r2SCAN predicts that a tin substitutional on manganese (SnMn) in calcium manganese fluoride CaMnF5 (C2/c) (1/4 substitution) (remark: not the ground state) has a total spin magnetic moment of the cell of 13 μ_B and a max. atomic spin moment m_s of 3.832 μ_B.